Crystal	Symmetry	System	Method	Remark	Result
BaMg5As4	#164	Cr_{Mg} defect, Wyckoff 2d, x = 1/3, y = 2/3, z = 0.21	r2SCAN with HSE06 band edges	-	unpaired electron number in the q = +2 state 2; unpaired electron number in the q = +1 state 3; unpaired electron number in the q = 0 state 4; unpaired electron number in the q = -1 state 5
Hf7TiO16	#1	V_{O} defect, at (0.36, 0.12, 0.3) on Wyckoff site 1a, growth optimized to form this defect	r2SCAN with HSE06 band edges	further charges may be stable	ΔEf(q = +2) with the Fermi energy at the VBM -5.07 eV; ΔEf(q = +1) with the Fermi energy at the VBM -1.55 eV; ΔEf(q = 0) with the Fermi energy at the VBM 2.10 eV